ordered In0.5Al0.5Sb (P-4m2, #115), pair: Al In
functional: PET-MAD, in a cluster expansion on structures that the potential relaxed and DFT didn't
remark: not scaled to DFT
antisite concentration at 1000 K from a DFT-scaled cluster expansion of a machine-learned potential: 50 %
energy of ordering from an MLFF-trained cluster expansion scaled to density functional theory: -4 meV atom⁻¹